DFT results

When a neutral In-site vacancy (VIn) in InNi4Tm [F-43m, No. 216] (24-atom cell) is calculated with HSE06, the degree of spin polarisation around EF is -17.21 % and the largest single-site spin moment (m_max) is 1.910 μ_B. We ran PBEsol on a neutral Sn self-interstitial (Sn(i)) in SnCaN2 [I-42d, No. 122] (32-atom cell, from the pure elements) and found that its ΔEf is 5.0 eV.